Calculated properties

Within PBE0@PBE, TaNbO5 in No. 31 (+3% uniaxial strain along [001]) is found to have a calculated smallest direct gap of 5.382 eV.

Within PBEsol, SrTaP2Cl in No. 46 is found to have a distance from strontium to the furthest atom in its first coordination sphere of 3.663 Å.